Calculated properties

compound & space group & theory & mean distance from the Bi site to its 12 nearest neighbours [Å] \\
\hline
Au$_4$AgBi & C2/m & r²SCAN & 3.079 \\